Computed values

Task: estimate the r2SCAN+rVV10 result for the cubic AlP(110)/pyrochlore Ca2Ta2O7(110) interface.
Answer: ideal work of separation 1.11 J/m², shortest nearest-neighbour distance across the interface 1.82 Å and interfacial dipole shift 1.47 eV

Q: What does r2SCAN+rVV10 give for the α-Cr2O3(0001)/rhombohedral Fe2O3(0001) interface?
A: The ideal work of separation is 3.46 J/m², the shortest nearest-neighbour distance across the interface is 2.04 Å and the interfacial dipole shift is 0.760 eV.

Q: What does r2SCAN+rVV10 give for R-3 CaMgC2O6(10-14) on F-43m AgI(111)B?
A: The ideal work of separation is 0.292 J/m², the shortest nearest-neighbour distance across the interface is 2.14 Å and the interfacial dipole shift is -0.987 eV.

Task: estimate the r2SCAN+rVV10 result for the rock-salt ThP(100)/perovskite Ti3AlC(100) interface.
Answer: ideal work of separation 2.83 J/m², shortest nearest-neighbour distance across the interface 2.43 Å and contact potential difference -1.46 eV